| formula | symmetry | functional | mean atomic volume [Å³/atom] |
|---|---|---|---|
| Ni2SbPO8 | No. 44 | HSE | 9.5 |